Computed values

KTlZnCl6 (#149) by r2SCAN+rVV10 → conduction-band effective mass 1.00 m_0
YMgCuP2 (P3m1) by DFT (r2SCAN) → conduction-band effective mass 0.49 m_0
SrRu(BO3)2 (#148) by DFT (r2SCAN) → conduction-band effective mass 10.00 m_0
Rb2Li2PaSe4 (#12) by r2SCAN+rVV10 → conduction-band effective mass 7.20 m_0
AlIrBr6 (C2) by r2SCAN+rVV10 → conduction-band effective mass 2.40 m_0
BaCeCuSe2S (#63) by r2SCAN+rVV10 → conduction-band effective mass 0.61 m_0
CuCoGaO4 (#74) by r2SCAN+U → conduction-band effective mass 2.00 m_0
C14H11NO4 (#15) by r2SCAN+rVV10 → conduction-band effective mass 2.60 m_0
Ba2FeScO5 (#11) by r2SCAN+U → conduction-band effective mass 12.00 m_0
KLiPu2S4 (#63) by DFT (r2SCAN) → conduction-band effective mass 2.40 m_0
NaTl2CrF6 (#225) by r2SCAN+U → conduction-band effective mass 0.80 m_0
TlMnPdCl6 (P1) by r2SCAN+U+rVV10 → conduction-band effective mass 4.10 m_0